Simulation summary

We ran PBE0-D3(BJ) on r²SCAN+rVV10 geometries on the reaction Y-O + H2 → Y-H + H-O of one molecule with one Y-O bond in Y2O3 in the amorphous state (at one 2.29 Å bond picked as typical, with the attacked Y bonded to 6 O, and the leaving O to 4 Y at angles of 99°, 114° and 120° to the bond) (remark: a learned potential made the glass; the molecule splits at another bond first; the attacked bond doesn't fully break) and found that its calculated Eg(Γ) of the product cell is 5.56 eV. When the reaction Si-N + HBr → Si-Br + H-N of one molecule with one Si-N bond in amorphous SiBCN with 8% H (modelled as Si28B24N54C8H10) (at one 1.77 Å bond picked for a low transition state and for a low product, with the attacked Si bonded to 3 N and 1 C, and the leaving N to 1 H, 1 B and 1 Si at angles of 108° and 146° to the bond) is calculated with PBE0-D3(BJ) on r²SCAN+rVV10 geometries (remark: the glass is a bond-switching model; this glass's gap and easiest reactions may be those of defects; the molecule splits at another bond first), the calculated Eg(Γ) of the product cell is 4.13 eV. When the reaction Ta-N + HCl → Ta-Cl + H-N of one molecule with one Ta-N bond in amorphous Ta3N5 (at one 1.89 Å bond picked for a low transition state, with the attacked Ta bonded to 5 N, and the leaving N to 3 Ta at angles of 93° and 172° to the bond) is calculated with PBE0-D3(BJ) on r²SCAN+rVV10 geometries (remark: a learned potential made the glass), the calculated Γ-point band gap of the cell before the molecule is introduced is 2.97 eV. We ran PBE0-D3(BJ) on r²SCAN+rVV10 geometries on the reaction In-O + H2 → In-H + H-O of one molecule with one In-O bond in In2O3 in the amorphous state (at one 2.11 Å bond picked as typical, with the attacked In bonded to 5 O, and the leaving O to 4 In at angles of 99°, 117° and 126° to the bond) (remark: a learned potential made the glass; reducing the cations instead may be far more favourable) and found that its calculated HOMO–LUMO gap of the transition-state cell at Γ is 2.64 eV and its calculated Eg(Γ) of the product cell is 2.89 eV. When the reaction Hf-O + NH3 → Hf-NH2 + H-O of one molecule with one Hf-O bond in La2Hf2O7 in the amorphous state (at one 2.03 Å bond picked for a low transition state, with the attacked Hf bonded to 6 O, and the leaving O to 1 Hf and 3 La at angles of 87°, 95° and 96° to the bond) is calculated with PBE0-D3(BJ) on r²SCAN+rVV10 geometries (remark: a learned potential made the glass; the attacked bond doesn't fully break; a higher saddle may lie on the way), the calculated HOMO–LUMO gap of the transition-state cell at Γ is 6.05 eV. When the reaction Si-H + NH3 → Si-NH2 + H2 of one molecule with one Si-H bond in a-Si:H with 10 at.% H (H12Si108 model) (at one 1.5 Å bond picked as typical, with the attacked Si bonded to H at 1.50, Si at 2.33, Si at 2.35 and Si at 2.48 Å, and the leaving H to 1 Si) is calculated with PBE0-D3(BJ) on r²SCAN+rVV10 geometries (remark: a learned potential made the glass; the molecule is no longer intact at the start), the calculated zone-center band gap of the supercell with the intact molecule next to the reaction site is 2.08 eV. When the reaction W-O + HCl → W-Cl + H-O of one molecule with one W-O bond in WO3 in the amorphous state (at one 1.69 Å bond picked as typical, with the attacked W bonded to 5 O, and the leaving O to 1 W) is calculated with PBE0-D3(BJ) on r²SCAN+rVV10 geometries (remark: a learned potential made the glass; its cells are open ones, with large voids; the attacked bond doesn't fully break), the calculated HOMO–LUMO gap of the transition-state cell at Γ is 3.94 eV and the calculated Eg(Γ) of the product cell is 3.95 eV. When the reaction Si-C + H2S → Si-SH + H-C of one molecule with one Si-C bond in organosilicate glass (SiCOH) with 25% of its bridges as Si-CH2-Si (Si32C16O48H32 model) (at one 1.87 Å bond picked for a low transition state, with the attacked Si bonded to 2 O and 2 C, and the leaving C to 2 H and 2 Si at angles of 109°, 110° and 111° to the bond) is calculated with PBE0-D3(BJ) on r²SCAN+rVV10 geometries (remark: the glass is a bond-switching model), the calculated Γ-point band gap of the cell before the molecule is introduced is 7.17 eV, the calculated zone-center band gap of the supercell with the intact molecule next to the reaction site is 7.13 eV, the calculated HOMO–LUMO gap of the transition-state cell at Γ is 5.84 eV and the calculated Eg(Γ) of the product cell is 6.71 eV. When the reaction Si-N + HCl → Si-Cl + H-N of one molecule with one Si-N bond in hydrogenated amorphous silicon carbonitride (SiCN:H) with 21% H (modelled as Si46N32C26H28) (at one 1.73 Å bond picked as typical, with the attacked Si bonded to 1 H, 2 N and 1 C, and the leaving N to 3 Si at angles of 123° and 126° to the bond) is calculated with PBE0-D3(BJ) on r²SCAN+rVV10 geometries (remark: the glass is a bond-switching model; this glass's gap and easiest reactions may be those of defects; the molecule splits at another bond first; the attacked bond doesn't fully break), the calculated Eg(Γ) of the product cell is 2.90 eV. We ran PBE0-D3(BJ) on r²SCAN+rVV10 geometries on the reaction La-O + HBr → La-Br + H-O of one molecule with one La-O bond in La2O3 in the amorphous state (at one 2.46 Å bond picked as typical, with the attacked La bonded to 7 O, and the leaving O to 4 La at angles of 104°, 106° and 135° to the bond) (remark: a learned potential made the glass; the molecule falls apart with no barrier; the attacked bond doesn't fully break) and found that its calculated Eg(Γ) of the product cell is 5.74 eV. When the reaction Hf-N + HCl → Hf-Cl + H-N of one molecule with one Hf-N bond in Hf2Si2O5N2 in the amorphous state (at one 2.06 Å bond picked for a low product, with the attacked Hf bonded to 5 O and 1 N, and the leaving N to 1 Si and 2 Hf at angles of 100° and 120° to the bond) is calculated with PBE0-D3(BJ) on r²SCAN+rVV10 geometries (remark: a learned potential made the glass), the calculated Γ-point band gap of the cell before the molecule is introduced is 5.42 eV. When the reaction Al-O + H2S → Al-SH + H-O of one molecule with one Al-O bond in LaAlO3 in the amorphous state (at one 1.76 Å bond picked as typical, with the attacked Al bonded to 4 O, and the leaving O to 2 Al and 1 La at angles of 120° and 134° to the bond) is calculated with PBE0-D3(BJ) on r²SCAN+rVV10 geometries (remark: a learned potential made the glass; the molecule falls apart with no barrier; the attacked bond doesn't fully break), the calculated Eg(Γ) of the product cell is 5.71 eV. When the reaction Si-Si + HCl → Si-Cl + H-Si of one molecule with one Si-Si bond in amorphous SiO_x network with stoichiometry x = 1.75 (represented by Si40O70) (at one 2.35 Å bond picked for a low transition state, with the attacked Si bonded to 3 O and 1 Si, and the leaving Si to 3 O and 1 Si at angles of 105°, 112° and 116° to the bond) is calculated with PBE0-D3(BJ) on r²SCAN+rVV10 geometries (remark: the glass is a bond-switching model), the calculated Γ-point band gap of the cell before the molecule is introduced is 6.75 eV, the calculated zone-center band gap of the supercell with the intact molecule next to the reaction site is 6.75 eV, the calculated HOMO–LUMO gap of the transition-state cell at Γ is 6.53 eV and the calculated Eg(Γ) of the product cell is 6.71 eV. We ran r²SCAN+rVV10 on the reaction Zn-O + H2O → Zn-OH + H-O of one molecule with one Zn-O bond in amorphous ZnSnO3 (at one 1.99 Å bond picked as typical, with the attacked Zn bonded to 4 O, and the leaving O to 4 Zn at angles of 90°, 109° and 113° to the bond) (remark: a learned potential made the glass) and found that its calculated Γ-point band gap of the cell before the molecule is introduced is 1.24 eV, its calculated zone-center band gap of the supercell with the intact molecule next to the reaction site is 1.19 eV and its calculated HOMO–LUMO gap of the transition-state cell at Γ is 1.03 eV. We ran PBE0-D3(BJ) on r²SCAN+rVV10 geometries on the reaction Si-O + HCl → Si-Cl + H-O of one molecule with one Si-O bond in HfSiO4 in the amorphous state (at one 1.65 Å bond picked as typical, with the attacked Si bonded to 4 O, and the leaving O to 1 Si and 2 Hf at angles of 125° and 137° to the bond) (remark: a learned potential made the glass) and found that its calculated Γ-point band gap of the cell before the molecule is introduced is 6.57 eV, its calculated zone-center band gap of the supercell with the intact molecule next to the reaction site is 5.67 eV and its calculated Eg(Γ) of the product cell is 6.67 eV. When the reaction B-O + HCl → B-Cl + H-O of one molecule with one B-O bond in borosilicate glass with four B to 15 Si (modelled as Si30B8O72) (at one 1.37 Å bond picked for a low transition state, with the attacked B bonded to 3 O, and the leaving O to 1 B and 1 Si at an angle of 130° to the bond) is calculated with PBE0-D3(BJ) on r²SCAN+rVV10 geometries (remark: the glass is a bond-switching model), the calculated Γ-point band gap of the cell before the molecule is introduced is 8.25 eV and the calculated zone-center band gap of the supercell with the intact molecule next to the reaction site is 8.14 eV.